Simulation summary

DFT-PBEsol gives rhombohedral GeLu2MgO6 (space group #146) (-2.4% biaxial strain in the (0001) plane) an average volume per atom of 10.8 Å3/atom.